PBEsol run on gallium oxide (Ga2O3) [C2/m], β-gallia-type structure, axes b < c < a, β = 104°, in hydrostatic tension (remark: not checked against measurements; in r2SCAN an instability sets in before the peak; the crystal gives way abruptly) finished: theoretical strength in hydrostatic tension at the first true-stress peak = 16.9 GPa, average linear strain (engineering) at peak stress = 4.8 %
r2SCAN run on indium phosphide (InP) [F-43m], hydrostatic tensile loading (remark: not checked against measurements) finished: theoretical strength in hydrostatic tension at the first true-stress peak = 10.4 GPa, average linear strain (engineering) at peak stress = 14 %, ratio of theoretical strength to triaxial modulus 3B = 0.051
r2SCAN run on Rh [Fm-3m], in hydrostatic tension (remark: not checked against measurements; run without spin, though a magnetic state lies lower at the highest stress; in r2SCAN an instability sets in before the peak) finished: theoretical strength in hydrostatic tension at the first true-stress peak = 38.7 GPa, average linear strain (engineering) at peak stress = 12 %, ratio of theoretical strength to triaxial modulus 3B = 0.046
PBEsol run on C [Fd-3m], hydrostatic tensile loading (remark: not checked against measurements) finished: theoretical strength in hydrostatic tension at the first true-stress peak = 84.3 GPa, average linear strain (engineering) at peak stress = 18 %
RPBE run on Ge [Fd-3m], hydrostatic tensile loading (remark: not checked against measurements) finished: theoretical strength in hydrostatic tension at the first true-stress peak = 8.27 GPa, average linear strain (engineering) at peak stress = 16 %
HSE06 on r2SCAN geometries run on hafnium oxide (HfO2) [P2_1/c], monoclinic baddeleyite, a < b < c, β = 100°, under negative hydrostatic pressure (remark: not checked against measurements; the functionals may not fail in the same way) finished: ideal strength under isotropic triaxial tension (estimated at the strain of the r²SCAN stress peak) = 13.8 GPa
RPBE run on intermetallic RuAl [Pm-3m], hydrostatic tensile loading (remark: not checked against measurements; in r2SCAN an instability sets in before the peak) finished: theoretical strength in hydrostatic tension at the first true-stress peak = 31.1 GPa, average linear strain (engineering) at peak stress = 14 %
PBEsol run on cobalt silicide (CoSi2) [Fm-3m], C1 (fluorite) structure, equal triaxial tension (remark: not checked against measurements) finished: theoretical strength in hydrostatic tension at the first true-stress peak = 28.7 GPa, average linear strain (engineering) at peak stress = 14 %
PBEsol run on Cu [Fm-3m], in hydrostatic tension (remark: not checked against measurements) finished: theoretical strength in hydrostatic tension at the first true-stress peak = 24.2 GPa, average linear strain (engineering) at peak stress = 14 %
r2SCAN run on W [Im-3m], hydrostatic tensile loading (remark: not checked against measurements; in r2SCAN an instability sets in before the peak) finished: theoretical strength in hydrostatic tension at the first true-stress peak = 54.1 GPa, average linear strain (engineering) at peak stress = 16 %, ratio of theoretical strength to triaxial modulus 3B = 0.056
RPBE run on tungsten silicide (WSi2) [I4/mmm], C11b-type, under negative hydrostatic pressure (remark: not checked against measurements; in r2SCAN an instability sets in before the peak) finished: theoretical strength in hydrostatic tension at the first true-stress peak = 32.0 GPa, average linear strain (engineering) at peak stress = 12 %
PBEsol run on SiO2 [P3121], α-quartz structure, in hydrostatic tension (remark: not checked against measurements) finished: theoretical strength in hydrostatic tension at the first true-stress peak = 28.8 GPa, average linear strain (engineering) at peak stress = 17.3 %
PBEsol run on gallium nitride (GaN) [P6_3mc], B4 structure, equitriaxial tension (remark: not checked against measurements; the crystal gives way abruptly) finished: theoretical strength in hydrostatic tension at the first true-stress peak = 29.5 GPa, average linear strain (engineering) at peak stress = 12.5 %
HSE06 on r2SCAN geometries run on SiC [P63mc], 4H polytype, in hydrostatic tension (remark: not checked against measurements) finished: ideal strength under isotropic triaxial tension (estimated at the strain of the r²SCAN stress peak) = 41.8 GPa